Simulation summary

According to r2SCAN, from the Fermi surface, PdTl in P6/mmm has a directionally averaged Drude plasma energy of 5.20 eV. According to r2SCAN, from the Fermi surface, La4RuPb2 in I-42d has a directionally averaged Drude plasma energy of 1.52 eV. According to r2SCAN, from the Fermi surface, FeH in F-43m has a directionally averaged Drude plasma energy of 5.46 eV. At the r2SCAN+rVV10, from the Fermi surface level, LuOsC in P4/mmm shows a directionally averaged Drude plasma energy of 6.39 eV. According to PBE, from the Fermi surface, HfNiAs in Pnma has a directionally averaged Drude plasma energy of 2.68 eV. At the r2SCAN+rVV10, from the Fermi surface level, ScIr3B4 in P6_3/m shows a directionally averaged Drude plasma energy of 1.98 eV. At the r2SCAN, from the Fermi surface level, ZrTeI in P3m1 shows a directionally averaged Drude plasma energy of 3.62 eV. According to r2SCAN+rVV10, from the Fermi surface, K2NbMo5S6 in Pm has a directionally averaged Drude plasma energy of 1.92 eV. At the r2SCAN, from the Fermi surface level, LaPd2P2 in I4/mmm shows a directionally averaged Drude plasma energy of 4.30 eV. According to r2SCAN, from the Fermi surface, YCoAl2 in Cmcm has a directionally averaged Drude plasma energy of 3.63 eV. At the r2SCAN, from the Fermi surface level, La2PI2 in P-3m1 shows a directionally averaged Drude plasma energy of 2.70 eV. At the r2SCAN, from the Fermi surface level, HfCu2Si2 in I4/mmm shows a directionally averaged Drude plasma energy of 3.19 eV. At the r2SCAN+rVV10, from the Fermi surface level, CsCl-type CaTl in Pm-3m shows a directionally averaged Drude plasma energy of 6.85 eV. According to r2SCAN+rVV10, from the Fermi surface, NdRu2Ir2B4 in P-4 has a directionally averaged Drude plasma energy of 2.60 eV. At the r2SCAN, from the Fermi surface level, ScFeGa5 in P4/mmm shows a directionally averaged Drude plasma energy of 3.16 eV. At the r2SCAN, from the Fermi surface level, Li13Pb3 in R-3m shows a directionally averaged Drude plasma energy of 3.17 eV. At the r2SCAN, from the Fermi surface level, CaMn2Pt3 in P6/mmm shows a directionally averaged Drude plasma energy of 4.21 eV. At the r2SCAN, from the Fermi surface level, BaW3P3 in P63/m shows a directionally averaged Drude plasma energy of 1.88 eV. At the r2SCAN, from the Fermi surface level, CaTi3Bi4 in Fmmm shows a directionally averaged Drude plasma energy of 2.41 eV. According to r2SCAN+rVV10, from the Fermi surface, Pr2Pt8B in Amm2 has a directionally averaged Drude plasma energy of 3.49 eV. According to r2SCAN, from the Fermi surface, Th3Cd2C in Pmmm has a directionally averaged Drude plasma energy of 3.05 eV. According to r2SCAN, from the Fermi surface, ThNi5 in P6/mmm has a directionally averaged Drude plasma energy of 3.70 eV. At the a sum over the Fermi surface (r2SCAN on LDA's structure, without spin-orbit coupling) level, Rh3Ge4 in I4_1/a shows a directionally averaged Drude plasma energy of 2.69 eV, a ħω_p (minimum over directions) of 2.27 eV, a plasma frequency maximized over polarization directions of 2.87 eV, a v_F (rms) of 3.00 10⁵ m/s, a ρλ of 22.6 10⁻¹⁶ Ω m² and a ρλ along the best axis of 20.5 10⁻¹⁶ Ω m². According to r2SCAN+rVV10, from the Fermi surface, BaSi7 in C2/m has a directionally averaged Drude plasma energy of 3.83 eV.